First-principles data

CCSD(T)//ωB97X-D3(BJ) gives gaseous PtI3 (name: platinum triiodide) (remark: not checked against measurements; a ground state's spin is unsure) an adiabatic ionisation energy to the rearranged cation of 8.74 eV.